According to ωB97X-D3(BJ), gaseous GeCl3(NCO)⁺ (doublet, cation of: trichloro(isocyanato)germane) has a θ_max(Cl–Ge–N) of 104 degrees.
According to ωB97X-D3(BJ), gaseous GeCl3(NH2)⁻ (doublet, anion of: aminotrichlorogermane) has a θ_max(Cl–Ge–N) of 106 degrees.